Computed values

HSE12 gives the CrBaO$_4$ (110) surface [I4$_1$/amd, No. 141] (11.1 Å film) an electron affinity χ of 3.8 eV. r2SCAN gives the HfMgAs$_2$ (11$\bar{2}$0) surface [R3m, No. 160] (3.8 Å film) an electron affinity χ of 4.4 eV. PBEsol gives the YK$_2$O$_6$I (110) surface [Fm$\bar{3}$m, No. 225] (11.6 Å film) an electron affinity χ of 4.0 eV. r2SCAN gives Cr replacing Mo in a sheet of MoTe$_2$ (1 in 12) an electron affinity χ of 4.1 eV. r2SCAN predicts that the HgK$_2$Te$_2$ (010) surface [C2/m, No. 12] (10.6 Å film) has an electron affinity χ of 2.7 eV. LDA gives the GaCd$_2$CuS$_4$ (010) surface [Cm, No. 8] (3.9 Å film) an electron affinity χ of 4.0 eV. r2SCAN gives the (11-20) surface of BeZn2SeTe2 [P3m1] (10.2 Å film) an electron affinity χ of 3.3 eV. In the lab, SnO2 (rutile, P42/mnm) shows an electron affinity of 4.5 eV (approximate, from conduction band minimum versus vacuum). PBEsol+D3 gives the (001) surface of SnO2 [Pnma] (5.6 Å film) an electron affinity χ of 6.3 eV. HSE06 gives the (11-20) surface of ZnWN2 [P63/mmc] (5.8 Å film) an electron affinity χ of 3.4 eV. r2SCAN predicts that the NbLaO$_4$ (010) surface [Cmc2$_1$, No. 36] (14.6 Å film) has an electron affinity χ of 3.2 eV. r2SCAN+D3(BJ)-ATM gives Bi replacing Se in a sheet of ordered SnS$_{1.5}$Se$_{0.5}$ (1 in 6) (remark: doubtful) an electron affinity χ of 5.8 eV. r2SCAN predicts that a two-dimensional (2D) nanosheet of InCl$_3$ has an electron affinity χ of 4.0 eV. SCAN+rVV10 gives the ZnLiKTe$_2$ (100) surface [C2/m, No. 12] (12.0 Å film) an electron affinity χ of 2.4 eV. MS1 predicts that the Mg$_2$GeSi$_2$O$_8$ (001) surface [C2/m, No. 12] (7.6 Å film) has an electron affinity χ of 4.1 eV. r2SCAN gives the MnCuCs$_2$Cl$_6$ (100) surface [I4/mmm, No. 139] (10.8 Å film) an electron affinity χ of 5.7 eV. mBEEF gives a two-dimensional (2D) nanosheet of Pt$_2$SnTiSe$_8$ an electron affinity χ of 5.0 eV. r2SCAN gives a (11-20) film of KNaGe2As2 (about 8 Å thick, with Li for the outermost Na) (remark: doubtful: the cells may differ in a second way, such as a distortion that only some of them made, so their differences needn't come from the stated change) an electron affinity χ of 2.2 eV. HISS predicts that the Cu$_3$InO$_2$ (110) surface [Cmce, No. 64] (11.4 Å film) has an electron affinity χ of 3.8 eV. rev-vdW-DF2 gives the BaSiSe$_3$ (001) surface [C2/m, No. 12] (21.3 Å film) an electron affinity χ of 2.9 eV. r2SCAN+D3(BJ) gives Sc replacing Ca in a sheet of CaS$_2$O$_6$ (1 in 4) an electron affinity χ of 2.2 eV. HSE06 gives the K$_5$HBr$_4$ (001) surface [I4/mmm, No. 139] (16.0 Å film) an electron affinity χ of 1.0 eV. HISS gives the ordered In$_{0.25}$Ga$_{0.5}$Al$_{0.25}$P (11$\bar{2}$0) surface [P3m1, No. 156] (3.9 Å film) an electron affinity χ of 3.5 eV. SOGGA predicts that the RuTiO$_3$ (110) surface [P2$_1$/m, No. 11] (10.8 Å film) has an electron affinity χ of 4.3 eV. HSE06 predicts that the xenotime-type ScAsO$_4$ (110) surface (9.5 Å film) has an electron affinity χ of 3.7 eV.